Crystal	Symmetry	Case	Functional	Remark	Result
nickel disilicide	Fm-3m	one extra Co atom, having taken the site of one Ni, which it pushed off	r2SCAN	-	Co Bader charge -1.03 e; local magnetic moment on Co 0 μ_B; relaxation volume 2.9 Å³; nearest Co–Si separation 2.26 Å
NH2/H-terminated AlN(10-10) (one NH2 on each surface Al, one H on each surface N)	-	band of the symmetric N-H stretch of hydrogen-bonded NH2 bonded to Al and Hf (one mode per cell) at the reacting site after the step N-H* + N-Hf(NH2)3* → (N)2Hf(NH2)2* + NH3 (earlier: HfCl4 binds at N-H and loses Cl as HCl, then NH3 replaces the grafted group's Cl with NH2, releasing HCl (three times)), 0.9 nm² cell	r2SCAN+rVV10	not checked against measurements; the product may have lower forms	I_IR per cell (E ⊥ surface) 0.1 km/mol
bare Ru(0001)	-	band of the symmetric C-H stretch of CH3 bonded to Si (one mode per cell) at the reacting site before the step SiMe3* → SiMe2* + Me* (earlier: SiMe3(NMe2) dissociates at its bond to NMe2), 1.0 nm² cell	r2SCAN+rVV10	-	average length of the bonds undergoing the stretching vibration 1.096 Å; interatomic force constant along the bond axis, from the Cartesian Hessian 29.6 eV/Å²
diamond cubic Si	Fd-3m	Zn on Si's site next to interstitial Si, net spin 0 μB at charge +2 and 1 μB at charge +1	DD-r2SCAN	it has rearranged away from the named sites; such barriers missed their lab check, and real ones can be far lower	E_b,p (classical, CC diagram, q = +1 before capture) 1.21 eV; activation barrier for capture of a hole at charge +1, Marcus model 1.36 eV
•Ga≡As3 defect near the Al2O3/In0.5Ga0.5As(110) interface	-	1.2 Å into the In0.5Ga0.5As from interface 1, the upper (110) face of In0.5Ga0.5As against Al2O3, total charge +1, reaction: Ga-H + H on an anion → bare Ga + H2	HSE06	one path at one site in one model; an end point may not be fully relaxed; not checked against measurements	barrier for the forward reaction 1.29 eV
amorphous In-Ga-Zn-O (In:Ga:Zn = 1:2:1)	-	Ga atom (with a share of the trapped electrons; neighbours O at 1.86, 1.87 and 1.89 Å; nearest metal Ga at 2.49 Å; 5.09 Å from the defect) at interstitial H (charge -1; as a hydroxyl; nearest metals Zn at 2.3 Å, Ga at 2.6 Å, In at 2.7 Å, In at 2.7 Å and In at 2.8 Å)	r2SCAN	such values missed their lab check; a learned potential made the glass; metals trap two of the electrons, and in HSE06 such forms are almost never as stable as charge +1; includes a lasting rearrangement of the glass	nuclear quadrupole coupling constant C_Q of ⁷¹Ga -20.7 MHz; asymmetry η_Q of the quadrupole coupling tensor 0.17
intermediate in the aqueous oxidation of the Ge-Si bond of Ge(SiH3)3-SiH3 (a cluster model of SiGe) by H2O2 with F⁻	-	3 further explicit waters, etchant at 1 mol/L, its parts already together, multistep oxidation; at this point: with the bond whole	ωB97M-V/SMD//B3LYP-D4	-	Wiberg bond index of the Ge–Si bond to the leaving group 0.66; intrinsic atomic orbital (IAO) charge on the Ge center -0.40 e; q_IAO(leaving Si) 0.78 e
niobium carbide	Fm-3m	Y diffusion via vacancies, on Nb's site, paired with a vacancy of Nb	r2SCAN	not checked against measurements	solute–vacancy binding energy (positive = attractive) -0.04 eV
the fourth transition state in the aqueous cleavage of the Si-N bond of SiF3-NHSi(NH2)3 (a cluster model of silicon nitride) by OH⁻	-	3 further explicit waters, etchant at 1 mol/L, associative path; at this point: Si-N breaks	B3LYP-D4/C-PCM	-	interatomic distance r(Si-N) for the bond to the departing group 2.302 Å; magnitude of the unstable-mode frequency 160 cm⁻¹
2H-WS2 (P63/mmc) doped on the W site to V/(V + W) = 12.5% (2.3×10²¹ cm⁻³)	-	bulk layered crystal, periodic array of neutral dopants, at the undoped r2SCAN+rVV10 lattice, no spin-orbit coupling	HSE06 on r2SCAN+rVV10 geometries	not checked against measurements; unreliable, as the coarse k-mesh may polarize the carriers falsely	difference in valence band edge energy between spin channels (minority minus majority) 0.783 eV; CB edge exchange splitting (minority spin minus majority spin) 0.128 eV
In2O3 with an amorphous structure	-	In atom (bonded to 5 O; to 6 O without the defect; 2.64 Å from the defect) at an O vacancy (charge 0; the missing O was bonded to 4 In; nearest metals In at 1.7 Å, In at 2.2 Å, In at 2.3 Å, In at 2.6 Å and In at 3.8 Å)	LAK on r2SCAN geometries	such values missed their lab check, which had only other elements; a learned potential made the glass; it may ionize in a larger cell; includes a lasting rearrangement of the glass	QCC C_Q for In-115 -325 MHz
reaction Ta(N(CH3)2)4(NH)* + H* → Ta(N(CH3)2)3(NH)* + HN(CH3)2* on N-terminated ε-TaN(10-11)	-	-	optB88-vdW//rev-vdW-DF2	this method puts whole depositions too far uphill	ΔE_rxn (species adsorbed separately) -1.23 eV
cubic BN (F-43m) doped with Si on 6.25% of the B sites (5.3×10²¹ cm⁻³)	-	periodic array of neutral dopants, at the undoped r2SCAN lattice, no spin-orbit coupling	HSE06 on r2SCAN geometries	this method missed its lab check	optical mass m_opt of the unperturbed host bands filled to the same electron concentration 0.468 mₑ; unscreened plasma frequency ħω_p (rigid-band model of the undoped host, same electron density) 3.96 eV
amorphous In-Ga oxide (In:Ga = 1:1)	-	Ga atom (bonded to 5 O; 3.25 Å from the defect) at an O vacancy (charge +2; the missing O was bonded to 3 In; nearest metals In at 2.7 Å, In at 2.7 Å, Ga at 2.8 Å, In at 2.9 Å and In at 3.2 Å)	HSE06 on r2SCAN geometries	such values missed their lab check; a learned potential made the glass	nuclear quadrupole coupling constant C_Q of ⁷¹Ga -18.2 MHz
an extra P atom in amorphous Ir45Ta55	-	relaxed from the largest voids, mean over sites	r2SCAN	not checked against measurements; a learned potential made the glass	insertion energy relative to bulk P -1.21 eV; E_sol at the TS of the minimum-barrier hop (vs. bulk P) -0.19 eV
disilicon dinitride oxide	Cmc21	interstitial B (B_i) diffusion, path: the lowest for long-range travel along one line, charge +3	r2SCAN	a rival form or path lies close; not checked against measurements	lowest principal value of the elastic dipole difference, saddle point minus orientation-averaged ground state (positive = expansive) -12.1 eV; intermediate principal component of the activation elastic dipole, saddle point minus orientation-averaged ground state (positive if it expands the crystal) -5.2 eV; maximum eigenvalue of the elastic dipole difference P_saddle − ⟨P_gs⟩, with ⟨ ⟩ the average over orientations (positive = expansive) 14.8 eV